DFT results

Formula, Case, Method, Distance between the nickel solute and its closest silicon neighbor [Å], Distance between the nickel solute and its closest titanium neighbor [Å], Bader charge of the Ni solute [e], Voronoi volume VV of solute Ni [Å³]
substitutional Ni on Si sites at the (011) twin boundary of C54-TiSi₂, "most stable site, one solute atom per 1.13 nm², with a the shortest axis and c the longest", r2SCAN, 2.24, 2.53, -0.63, 13.5